DFT results

[DFT-HSE06] RhCr2N in R3m, no. 160, (11-20) facet, 8.0 Å film (remark: doubtful: it includes the strain energy of another functional's geometry): surface energy per unit area = 2.36 J/m^2
[DFT-HSE06] Nb2MoAlC2 in P3m1, neutral Mo-on-Al antisite (next to 6 Al, 3 Mo and 3 Nb), 48-atom cell, from the pure elements (remark: doubtful: it includes the strain energy of another functional's geometry): ΔE_f = 1.41 eV